## second transition state in the aqueous cleavage of the Si-O bond of SiF3-OTi(OH)3 (a cluster model of a silicate of Ti) by F⁻, 3 further explicit waters, etchant at 1 mol/L, associative path; at this point: Si-O forms
B3LYP-D4/C-PCM results
d(Si–O) for the bond to the leaving group: 1.662 Å
imaginary frequency (absolute value): 88 1/cm
interatomic distance r(Si-O) for the developing bond: 2.810 Å
∠(forming bond, bond to LG): 78 °

## bare Ru(0001), band of the symmetric C-H stretch of CH3 bonded to three Ru (one mode per cell) at the reacting site after the step InMe3 → InMe2* + Me*, 1.0 nm² cell
PBEsol results
remark: the product may have lower forms
mean length of the bonds involved in the stretch: 1.135 Å

## amorphous As2Se3, one CO molecule, at one cell's lowest site, centred 3.2 Å from the nearest atom of the undisturbed glass, closest contact O to As 3.23 Å
r2SCAN on r2SCAN+rVV10 geometries results
remark: not checked against measurements; a learned potential made the glass
binding energy of the dissolved species in the host (free gas as zero, negative if bound): -0.01 eV

## one Ta atom on free-standing pristine monolayer h-BN, at 6% biaxial tension
r2SCAN+rVV10 results
remark: not checked against measurements; assumes that the spin changes freely
penetration barrier through the sheet from the landing site: 1.76 eV

## cubic Y2O3 (Ia-3, cubic), defect pair of H in an interstitial position and substitutional Al on the Y site (H_i–Al_Y), charge +2, spin 1/2, on the Y site with 6 O at a mean 2.28 Å, about C1 symmetry, nucleus: O with 4 Y at 2.23 to 2.38 Å, 2.75 Å from the atom with the most spin
PBEsol on HSE06 geometries results
¹⁷O Fermi contact term: -10.9 MHz
¹⁷O dipolar hyperfine coupling T (A∥ = a_iso + 2T): -19.9 MHz
net unpaired spin inside the atomic Voronoi polyhedron: 0.129 electrons

## β-Si3N4, defect pair of substitutional Hf on the Si site and substitutional C on the Si site (Hf_Si–C_Si), charge -1, spin 1/2, about Cs symmetry, nucleus: N with 1 C at 1.38 Å, 1 Si at 1.69 Å and 1 Hf at 2.03 Å, 1.38 Å from the atom with the most spin
r2SCAN on HSE06 geometries results
C_Q(¹⁴N): 3.27 MHz
net unpaired spin inside the atomic Voronoi polyhedron: 0.020 electrons

## zincblende GaP, defect pair of substitutional Te on the P site and substitutional Si on the Ga site (Te_P–Si_Ga), charge +1, spin 1/2, about C3v symmetry, nucleus: Si with 3 P at 2.24 Å and 1 Te at 2.87 Å, part of the defect and with the most spin
r2SCAN on HSE06 geometries results
remark: this charge is never the stable one
net unpaired spin inside the atomic Voronoi polyhedron: 0.409 electrons

## hexagonal La2O3, Zr in an interstitial position (Zr_i), most stable configuration on the diffusion path
r2SCAN results
remark: a rival form or path lies close; not checked against measurements
Ω_rel for q = +2 with E_F at the valence-band maximum: 13.8 Å^3
Ω_rel for q = +2 with E_F at the conduction-band minimum: 14.4 Å^3